At the HSE06 on r2SCAN+rVV10 geometries level, an unsupported 6-cation-layer ZrO2 (110) slab cleaved from the tetragonal P42/nmc phase (indexed on a 3.6 × 3.6 × 5.2 Å cell, with 1 H2O taken up on each face per 26 Å² cell) (remark: not checked against measurements; it may have no barrier to the lower form; only metastable) shows an E_rel w.r.t. monoclinic P21/c bulk and H2O(g) at 0 K of 310.1 meV per cation.

According to one-shot HSE06 on r2SCAN+rVV10 orbitals and geometries, a free-standing (111) slab of monoclinic (P21/c) HfO2 with 5 cation layers (with 4 H2O taken up on each face per 49 Å² cell) (remark: not checked against measurements) has an E_rel w.r.t. monoclinic P21/c bulk and H2O(g) at 0 K of -19.5 meV per cation.

According to PBEsol on r2SCAN+rVV10 geometries, a free-standing (111) slab of monoclinic (P21/c) Hf0.5Zr0.5O2 with 5 cation layers (Hf and Zr in alternate planes, with 1 H2O taken up on each face per 49 Å² cell) (remark: not checked against measurements) has an E_rel w.r.t. monoclinic P21/c bulk and H2O(g) at 0 K of 245.3 meV per cation.